formula & space group & case & method & min. optical phonon freq. at Γ (imag. as negative) [cm-1] \\
\hline
scandium indium nitride (ScInN$_2$) & R$\bar{3}$m, #166 & biaxial ε$_∥$ = -1%, (0001) plane & MACE-MPA-0 (machine-learned potential) & 89.77 \\